Simulation summary

## MgRb2CsBr5 (Immm, #71), under biaxial strain of +1.5% in the (100) plane
mBEEF results
mean atomic volume: 39.0 A^3/atom

## In2Sn3AgAu2 (P-4m2, #115)
PBEsol results
mean atomic volume: 21.8 A^3/atom

## CH5NO2 (Pc, #7), at p = 2 GPa
HSE06+D3(BJ) results
mean atomic volume: 7.9 A^3/atom

## AlGa2P2N (Imm2, #44)
PBEsol+D3(BJ) results
remark: doubtful: it includes the strain energy of another functional's geometry
ΔEf: -0.50 eV per atom

## CuPd (R-3m, #166)
MS-B86bl results
density of states N(E) averaged over approximately EF ± 0.4 eV: 1.119 states/eV per atom

## AlAgCd2Te4 (I-42m, #121)
LDA results
ΔEf: -0.31 eV per atom

## Al2Ga3P3N2 (R3m, #160)
PET-OMAD-S (machine-learned potential) results
c44: 45.89 GPa
Poisson's ratio νH in the Hill approximation: 0.281
HV (empirical estimate): 8.022 GPa
polycrystalline longitudinal sound velocity: 6.672 km s⁻¹
transverse acoustic velocity vT in polycrystalline form: 3.683 km s⁻¹
θD from elastic constants: 482.1 K

## MgSiO3 (R32, #155)
PBEsol+D3(BJ) results
remark: doubtful: it includes the strain energy of another functional's geometry
ΔEf: -2.84 eV per atom
measured: MgSiO3 (enstatite, Pbca): formation enthalpy = -1548.9 kJ/mol (298 K)

## GaSnAgF6 (P312, #149)
r2SCAN results
ΔEf: -2.30 eV per atom

## Co5MnP (P4/mmm, #123)
r2SCAN results
remark: doubtful; without LO-TO splitting
highest phonon wavenumber at q = 0 (without LO–TO splitting): 371 1/cm

## Ir5Cr (P-62m, #189)
SevenNet-l3i5 (machine-learned potential) results
mean atomic volume: 14.1 A^3/atom

## YHBrI (P63mc, #186), uniaxial strain ∥ [0001]: +1%
HSE06+D3 results
calculated direct band gap: 4.282 eV
E(ε) − E(0): 0.055 meV/atom
axial stress under uniaxial loading (tensile positive): 0.151 GPa

## ZnLaPt (P4/nmm)
HSE06 results
remark: doubtful: it includes the strain energy of another functional's geometry
ΔEf: -0.93 eV per atom

## ordered Cs0.5Rb1.5KAs (P3m1, #156), at p = 2 GPa
PBEsol results
mean atomic volume: 35.7 A^3/atom

## PdCoMn4 (P4/mmm, #123)
PBEsol results
remark: doubtful: the run may have ended in a false, metastable or unconverged electronic or spin state
lowest zone-center optical phonon frequency (negative if imaginary): -755.5 1/cm

## CuLaTe (P-6m2, #187)
HSE12 results
density of states N(E) averaged over approximately EF ± 0.2 eV: 0.096 states/eV per atom

## AlGa2N2Sb (P3m1, #156)
vdW-DF-cx results
mean atomic volume: 15.9 A^3/atom

## Ru2Nb2CN (Pm, #6), using the Mo2Ru2CN cell parameters
HSE06 results
calculated band-gap energy: 0.00 eV

## CuCo2Hf (P4/mmm, #123)
rVV10 results
calculated band-gap energy: 0.00 eV

## GaPtF6 (C2/m, #12)
HSE06 results
remark: doubtful: it includes the strain energy of another functional's geometry
ΔEf: -1.83 eV per atom

## MgCdVO4 (Cm)
HSE12 results
remark: doubtful: the cell and its end members may not have kept one structure
ΔH_mix relative to Mg2VO4 (C2/m) and Cd2VO4 (C2/m): 14.21 meV/atom

## In3NaP2Te2 (P-4m2, #115), -3% biaxial (001) strain at constant perpendicular cell length
HISS results
remark: without LO-TO splitting
highest phonon wavenumber at q = 0 (without LO–TO splitting): 352 1/cm

## RbIBr2 (P63/mmc, #194)
r2SCAN results
CBM effective mass: 0.90 mₑ

## PtPdCl6 (R-3, #148)
PBEsol results
mean atomic volume: 20.7 A^3/atom